DFT results

Compound; System; Functional; Remark; Formation energy at the electrode's Fermi level (against bcc Nb and Si) [eV]
Nb_Si in an amorphous-SiO2 stack between Mo(110) electrodes carrying 1.8×10¹⁴ additional O per cm²; 2.6 Å from the electrode's outer plane at interface 1, at a site bonded to 4 O, 8.9×10¹³ per cm²; DFT-r2SCAN; "one site in one model; includes a wider rearrangement of the stack; not checked against measurements"; 0.20